Simulation summary

NbTi3O8 (Pmm2), neutral Ti vacancy (site 1 of 3), 24-atom cell by GGA-PBE -> average nearest-neighbor outward relaxation at the defect site 0.310 angstrom, displacement d$_{max}$ of the most displaced host atom 1.201 angstrom
alumotantite (aluminum tantalate), (010) slab, 16.9-Å-thick slab by PBE0@PBE -> calculated VBM–CBM gap 6.0 eV